Calculated properties

Within DFT-r2SCAN, Ca2PtAuAl4 [Amm2, No. 38] is found to have a mean interband ε2 from 800 to 2500 nm of 27. C2Cl6 [Pnma] was studied in r2SCAN+rVV10, where its mean Bader basin volume (C) equals 5.8 Å³ and its mean Bader basin volume (Cl) equals 27.0 Å³. Within r2SCAN+rVV10, Na3AlSb2 [Ibam] is found to have an electron mass (along a) of 0.43 m_e, an electron mass (along c) of 0.62 m_e and an electron mass (along b) of 0.64 m_e. Cu3NbSe3S [R3m, No. 160] was studied in DFT-r2SCAN, where its gap slope with pressure equals -12.9 meV/GPa, its calculated gap slope with log volume equals 0.51 eV, its calculated least direct gap slope with log volume equals 0.76 eV and its hydrostatic bulk modulus equals 39.7 GPa. CsTlGeBr4 [I4mm] was studied in DFT-HSE06, where its calculated least direct gap equals 1.64 eV, its calculated band gap with spin-orbit coupling equals 1.57 eV and its calculated least direct gap with spin-orbit coupling equals 1.57 eV. Within DFT-r2SCAN, Sc3Cu3GeSi2 [P-62m, No. 189] is found to have a unscreened plasma energy of free electrons of 2.16 eV, a least unscreened plasma energy over polarisations of 1.73 eV, a lowest plasmon of 16.02 eV, a sunlight absorbed by an opaque piece of 49 %, a daylight through a 10 nm film of 24 % and a width of hyperbolic range of 0.00 eV. Within DFT-HSE06, Fe4OF6 [C2/c, No. 15] is found to have a calculated band gap of 3.1 eV. YMn4Al8 [I4/mmm, No. 139] was studied in DFT-r2SCAN, where its mean Bader charge (Y) equals 1.57 e, its mean Bader charge (Mn) equals -1.19 e and its mean Bader charge (Al) equals 0.40 e. BiSb5 [Cc, No. 9] was studied in r2SCAN+rVV10, where its volume equals 32 Å³ per atom. D022 VPt3 was studied in DFT-r2SCAN, where its field gradient Vzz (V) equals 0.28 ×10²¹ V/m², its field gradient's asymmetry (V) equals 0.55, its quadrupole coupling size (V) equals 0.350 MHz and its highest NQR line (V) equals 0.073 MHz. Within r2SCAN+rVV10, Ag2HgSnTe4 [I-42m] is found to have an electrons per atom (filled shells, Sn 5p) of 2.2, an electrons per atom (filled shells, Te 5s) of 1.8, a band centre from the Fermi level (filled shells, Te 5s) of -11.48 eV, an electrons per atom (filled shells, Te 5p) of 4.6 and a band centre from the Fermi level (filled shells, Te 5p) of -2.76 eV. Within r2SCAN+rVV10, TlAgI2 [I4/mcm, No. 140] is found to have a mean electron mass of 0.45 electron masses. Within DFT-HSE06, NaFeCl3 [P2_1/m, No. 11] is found to have a sizes of the largest moments within atomic spheres (Fe) of 3.58 μB. Within r2SCAN+rVV10, ordered Ba0.5Sr0.5AuBi [P-3m1, No. 164] is found to have an energy of formation of -0.9 eV per atom. Within DFT-r2SCAN, Pd4Ag3Au4 [Immm, No. 71] is found to have a states at the Fermi level per eV per atom of its element (Pd 4d) of 0.50, a states at the Fermi level per eV per atom of its element (Ag 4d) of 0.043 and a states at the Fermi level per eV per atom of its element (Au 5d) of 0.085. La6IrPt5 [C2/m, No. 12] was studied in DFT-r2SCAN, where its interband ε2 (0.5 eV) equals 3.1, its interband ε2 (0.75 eV) equals 1.2, its interband ε2 (1 eV) equals 1.1, its interband ε2 (1.25 eV) equals 8.1, its interband ε2 (1.5 eV) equals 23 and its interband ε2 (2 eV) equals 24. Within DFT-r2SCAN, VIrGe [P-6m2, No. 187] is found to have a mean Bader charge (V) of 1.16 e, a mean Bader charge (Ir) of -1.17 e and a mean Bader charge (Ge) of 0.01 e. MgGa2S4 [P-42m, No. 111] was studied in DFT-r2SCAN, where its hole mass (in the ab plane) equals 1.0 m_e and its hole mass (along c) equals 9.9 m_e. Within r2SCAN+rVV10, HgC12N6H8Cl2 [P-1, No. 2] is found to have a distance to the next valence band of 0.28 eV. Within r2SCAN+rVV10, Tl3Ac2NpSe6 [C2/m, No. 12] is found to have a calculated least direct gap of 1.76 eV and a calculated band gap with spin-orbit coupling of 1.45 eV. Sc2MoFe3 [P6_3/mmc, No. 194] was studied in DFT-r2SCAN, where its volume equals 15 Å³ per atom. La3Au8Ge3 [C2/m, No. 12] was studied in DFT-r2SCAN, where its volume equals 21 Å³ per atom. Within DFT-r2SCAN, Ca6Zn2Sn [Immm] is found to have an electrons outside the atoms per formula unit of 0.94. KPdI6 [C2/m, No. 12] was studied in r2SCAN+rVV10, where its volume equals 37 Å³ per atom. Ga6SnTe10 [C2, No. 5] was studied in r2SCAN+rVV10, where its distance to the next valence band equals 0.18 eV. Within DFT-r2SCAN, Y3Mg3PdCuAu [P-6, No. 174] is found to have a permittivity at 633 nm (ε1) of -9.7 and a permittivity at 633 nm (ε2) of 17. BaSrAuGe3 [Fmmm, No. 69] was studied in DFT-r2SCAN, where its states at the Fermi level equals 0.15 per eV per atom. Within DFT-r2SCAN, Y8NiSe4S3 [R-3m, No. 166] is found to have a mean Bader charge (Y) of 1.71 e, a mean Bader charge (Ni) of -2.45 e, a mean Bader charge (Se) of -1.54 e and a mean Bader charge (S) of -1.69 e. Within DFT-r2SCAN, ScTi3Ni4 [R-3m, No. 166] is found to have an electrons per atom (filled shells, Sc 3d) of 1.9, a band centre from the Fermi level (filled shells, Sc 3d) of -2.16 eV, an electrons per atom (filled shells, Ti 3d) of 2.9, a band centre from the Fermi level (filled shells, Ti 3d) of -2.39 eV, an electrons per atom (filled shells, Ni 3d) of 8.8 and a band centre from the Fermi level (filled shells, Ni 3d) of -2.61 eV. Within DFT-r2SCAN, BaIn [I4/mmm, No. 139] is found to have a unscreened plasma energy of free electrons of 2.77 eV, a least unscreened plasma energy over polarisations of 2.01 eV, a lowest plasmon of 9.42 eV, a plasmonic quality −ε1/ε2 at 633 nm of 0.36, a sunlight absorbed by an opaque piece of 47 % and a daylight through a 10 nm film of 39 %. La6Mg5Sb [Cmmm] was studied in DFT-r2SCAN, where its reflectance (450 nm) equals 50 %, its reflectance (550 nm) equals 59 %, its reflectance (633 nm) equals 62 % and its reflectance (650 nm) equals 62 %. Li2PbF6 [P-31m] was studied in r2SCAN shifted to the HSE06 gap, where its onset of direct absorption at 1 per μm equals 5.48 eV, its calculated onset above band gap equals 0.10 eV, its onset of direct absorption at 10 per μm equals 5.76 eV, its direct absorption at 589 nm equals 0.00 per μm and its efficiency of an ideal solar cell 0.5 μm thick by direct absorption equals 0.0 %.